With an independent-particle absorption spectrum (r2SCAN, shifted to HSE06's gap), we obtain for hexagonal Ba$_3$CuZnSb$_3$ (space group P$\bar{6}$) (remark: by direct transitions alone, 0.87 eV above the indirect gap) an absorption onset (α = 1 μm⁻¹) of 1.41 eV. With r2SCAN with independent particles and HSE06's gap, where absorption reaches 1 per μm, we obtain for BaCuInSe3 (space group Cmcm) (gap: HSE06, wavelength: 589, thickness: 500) an absorption onset (α = 1 μm⁻¹) of 0.91 eV.